Calculated properties

[HSE06] Ga vacancy near the interface of SiO2 on the polar faces of Al0.25Ga0.75N, 0.8 Å into the Al0.25Ga0.75N from interface 1, the metal face, (0001), of Al0.25Ga0.75N against SiO2, at a site bonded to 3 N + 1 O (remark: one site in one model; one charge is only metastable; the defect moves or rebonds away from this site; includes a wider rearrangement of the stack; not converged with the cell's size; this method missed its lab check): thermodynamic charge-state transition energy (+4/+3) from the valence band top of Al0.25Ga0.75N = -0.27 eV, CTL (+4/+3) depth below the Al0.25Ga0.75N CBM = 3.99 eV, E(+4/+3) − EV, with EV of amorphous SiO2 = 0.71 eV, (+4/+3) charge transition level below the CBM of amorphous SiO2 = 6.77 eV
[RPBE//rev-vdW-DF2] F-precovered Ir(111) (7.8 F per nm²) with adsorbed CF2C(O)O, surface cell area 1.03 nm² (remark: the same calculation in rev-vdW-DF2 missed its lab check on clean surfaces): E_f (vs. H2O(g), CH4(g), HF(g), H2(g)) = 6.00 eV, ΔΔE_ads vs. clean surface (positive = weaker binding) = 0.30 eV
[PBE0-D3(BJ) on r2SCAN+rVV10 geometries] amorphous SiBCN with 8% H (modelled as Si28B24N54C8H10), reaction B-N + CH3OH → B-OCH3 + H-N of one molecule with one B-N bond, at one 1.44 Å bond picked as typical, with the attacked B bonded to 2 N and 1 C, and the leaving N to 2 B and 1 Si at angles of 117° and 121° to the bond (remark: barely checked against measurements; the glass is a bond-switching model; other bonds change too; this glass's gap and easiest reactions may be those of defects; probably about 0.2 eV too low, to judge by coupled cluster on molecules; the attacked bond doesn't fully break): transition-state energy above the molecule's lowest state beside the bond = 1.77 eV
[r2SCAN on r2SCAN+rVV10 geometries] AlN(0001) with a 3:4 ratio of adsorbed F to top-layer Al, O atom (bonded to C, and to Al of the surface) of intact adsorbed acetic acid, at a coverage of 1.00/nm² (remark: the slab has an unscreened polarization field; a bond of the surface opens): ground-state Bader charge of O = -1.31 e, Bader charge of O with the core hole (hole charge included) = -0.76 e, Bader electrons gained by the adsorbate upon core-hole creation (overestimates the charge transfer) = 0.19
[optB88-vdW on rev-vdW-DF2 geometries] adsorbate-free Ru(10-10) surface, ordered monolayer of the carboxylic acid C13H26O2 (R-COOH → RCOO* + ½ H2, R = dodecyl), surface density 4.36 molecules per nm², 1 in each cell (remark: not checked against measurements; noisy by about 0.05 eV): bare-surface work function Φ0 = 5.05 eV
[r²SCAN] Cu2Al3 [P-3m1, trigonal], free-standing (0001) slab, 2 nm thick,, 20 atomic planes, Al termination top and bottom, bulk-truncated d12(Al–Cu) = 0.95 Å, 300 K, I ∥ [11-20] (remark: not checked against measurements; magnetic here, unlike the bulk, perhaps spuriously; another spin state competes): G_ball/W = 15.1 G₀/nm, G_ballistic/A = 0.587 ×10¹⁵ S/m², ballistic conductance per unit area relative to bulk = 1.07, σ/σ_bulk in the constant relaxation time approximation with τ = τ_bulk = 0.903, majority-spin ballistic conductance fraction G_maj/(G_maj + G_min) = 54 %
[DD-PBE0 on HSE06 geometries] hexagonal lanthanum sesquioxide, V_{O}-Si_{La} associate, charge 0, spin 1/2, on the O site with 4 La at a mean 2.39 Å, about Cs symmetry, nucleus: La with 6 O at 2.33 to 2.83 Å, 3.87 Å from the atom with the most spin (remark: hardly checked against measurements for such a metal; this charge is never the stable one; the orbital term is left out, and may be large; the isotropic part lacks core polarization): ¹³⁹La isotropic hyperfine coupling constant = 196 MHz, b(¹³⁹La) (A∥ = a_iso + 2b) = 6.79 MHz
[r²SCAN] a-In–Ga–Zn–O with cation ratio In:Ga:Zn = 2:3:1, O atom (bonded to 1 In and 2 Ga at 1.83 to 2.40 Å), pristine structure from quench run 4 (remark: such values missed their lab check; a learned potential made the glass): ¹⁷O quadrupole coupling constant (C_Q) = 4.18 MHz, η (EFG) = 0.50
[r2SCAN+rVV10] Ge(111), with one H on each top Ge atom, after adsorbing 2.4 HCl per nm², 1.25 nm² cell (remark: a rebuilt layer, which a real surface needn't reach; from a provisional projection): mean ICOHP per H–Ge bond, added H with 1 Ge neighbours = -5.99 eV, average covalent bond order ICOBI between H and Ge for newly added H bonded to 1 Ge = 0.94
[HSE06] O vacancy with Mg in place of Hf beside it near the interface of amorphous HfO2 on amorphous In2O3, depth in a-In2O3 = 0.6 Å, relative to interface 1 (remark: one site in one model): total spin moment in charge state -1 = 1 μ_B, largest Hirshfeld-projected spin on any one atom, an In atom, charge state -1 = 0.33 μ_B
[r2SCAN+rVV10] P-doped layered hexagonal Al0.67Sc0.33N, held flat, with P on 4.17% of anion sites, fully relaxed, single Al32Sc16P2N46 SQS (remark: not checked against measurements): a = 3.475 Å, unit-cell edge c = 4.292 Å
[r²SCAN] wolfram [Im-3m, cubic], ordered alloy with Rh substituting for 1 of 16 W atoms, neutral W15Rh supercell, space group Pm-3m, uniaxial tension along [100], transverse stresses relaxed: interatomic distance for the most elongated W–W neighbor pair under 0% tensile strain = 3.180 Å, interatomic distance for the most elongated W–W neighbor pair under 1% tensile strain = 3.213 Å, interatomic distance for the most elongated W–W neighbor pair under 2.5% tensile strain = 3.264 Å, interatomic distance for the most elongated W–W neighbor pair under 5% tensile strain = 3.349 Å, interatomic distance for the most elongated W–W neighbor pair under 7.5% tensile strain = 3.435 Å, interatomic distance for the most elongated W–W neighbor pair under 10% tensile strain = 3.529 Å
[binary-encounter-Bethe (BEB) theory on G0W0 levels//ωB97X-D3(BJ)] gaseous AlH3(NCMe), name: (acetonitrile)trihydridoaluminium (remark: not checked against measurements): peak position of the electron-impact ionization cross section = 66 eV
[RPBE//rev-vdW-DF2] reaction Al(CH3CH(CH2)CH3)2(Me-amd)* → Al(CH3CH(CH2)CH3)2* + Me-amd* on Al/Cu-terminated θ-CuAl2(101), Me-amd: N,N'-dimethylacetamidinate (remark: this method puts whole depositions too far uphill): surface reaction energy ΔE, each adsorbate in its own cell = -0.22 eV
[rev-vdW-DF2 on r2SCAN+rVV10 geometries] a-ZnSnO3, one H2 molecule (remark: not checked against measurements; a learned potential made the glass; for the intact gas, which may also react with the glass; in some cells one of the path's saddles is unconfirmed, so the barrier may be too low, or a lower path may be missing, or the gas reacts beyond the saddle, or the energy may include a settling of the glass, or a lower site may be missing): median diffusion barrier over 3 cells (highest point on the lowest-barrier path through the glass, relative to the lowest-energy site) = 1.40 eV
[PBEsol on r2SCAN+rVV10 geometries] zero-bias junction of FE ZrO2(001) (Pca2_1) with N-terminated TiN(111) on both sides, abrupt monodomain MFM stack, ferroelectric of 8 cation layers, rs-TiN strained to its lattice, P with respect to cubic fluorite (remark: the same calculation in r2SCAN+rVV10 missed its lab check; an electrode reconstructed; includes any change in the interface's bonding): change in electron barrier height on polarisation reversal (pointing away from the electrode minus towards it) = -1.52 eV